Simulation summary

formula & system & functional & remark & activation energy of the vacancy hop relative to Mo's own (barrier difference less binding) [eV] \\
\hline
substitutional Ag on the Mo site in amorphous MoN & site-averaged & PBEsol on r2SCAN geometries & not checked against measurements; a learned potential made the glass; some hops end in hardly any well; some hops differ from the host atom's; only 1 site gave a value; sites were chosen for an easy hop of the host's atom & -2.30 \\